First-principles data

Calculations on the N$_{O}$–Ga$_{Ge}$ pair in tetragonal germania (charge state +4, C1 symmetry) with r2SCAN yield a ⟨d(N–O)⟩ over 2 O neighbors of the defect N of 1.268 Å and a total spin magnetic moment of 0 μB.
Calculations on the N$_{O}$–Ca$_{Hf}$ pair in baddeleyite-type hafnia (q = +3, 3-coordinate O site, point group C1) with HSE06 at r2SCAN's lattice (remark: the structure may be metastable in r2SCAN) yield a mean bond length d_N–O from the defect N to its 2 nearest O atoms (96-atom host supercell, 1×1×1 k-mesh) of 1.391 Å.
With HSE06 at r2SCAN's lattice, we obtain for the N$_{O}$–Al$_{Sc}$ pair in bixbyite scandia (charge state +4, C1 symmetry) a ⟨d(N–O)⟩ over 2 O neighbors of the defect N of 1.313 Å and a ⟨d(Al–O)⟩ over 3 O neighbors of the defect Al of 1.742 Å.